First-principles data

## NiCuAl2 (P4/mmm, No. 123)
DFT-r2SCAN results
near-Fermi-level density of states (DOS, window half-width ≈ 0.2 eV): 0.225 states/eV per atom
Fermi velocity averaged over the Fermi surface: 9.313 10⁵ m/s

## Y3C2 (R-3m), at 1 GPa
DFT-r2SCAN results
near-Fermi-level density of states (DOS, window half-width ≈ 0.2 eV): 0.277 states/eV per atom

## Zr2Ru3CoSi2Ge (Amm2)
DFT-PBEsol results
near-Fermi-level density of states (DOS, window half-width ≈ 0.2 eV): 0.589 states/eV per atom

## Ni3Au2AgBi2 (Amm2, No. 38), in the unit cell of Ni3Au2AgSn2
DFT-PBEsol results
near-Fermi-level density of states (DOS, window half-width ≈ 0.2 eV): 0.509 states/eV per atom